## HfSnSi2O8 (space group Pm)
AM05 results
hole effective mass (harmonic mean over directions): 1.722 m₀

## ScYO₃ (space group R3c)
mBJ results
calculated energy band gap: 5.73 eV
lab value: ScYO3 (phase not stated): band gap = 5.8 eV (film, co-sputtered on Ge)